We ran optB88-vdW on NbV₅Ni₂ (P4̄m2, #115) (remark: doubtful: it includes the strain energy of another functional's geometry) and found that its excess enthalpy over a mechanical mixture of Pm3̄n V₃Ni and Pm3̄n Nb₃Ni is 30.53 meV atom⁻¹.